Simulation summary

amorphous In-Zn mixed oxide with a molar In-to-Zn ratio of 1:5, O atom (bonded to 1 In and 3 Zn; 3.13 Å from the defect) at an O vacancy (charge 0; the missing O was bonded to 2 In and 2 Zn; nearest metals In at 1.7 Å, Zn at 1.9 Å, Zn at 2.1 Å, In at 2.9 Å and Zn at 3.2 Å) by r²SCAN (remark: such values missed their lab check; a learned potential made the glass; it may ionize in a larger cell) → ¹⁷O quadrupole coupling constant (C_Q) 1.91 MHz, EFG asymmetry parameter η 0.35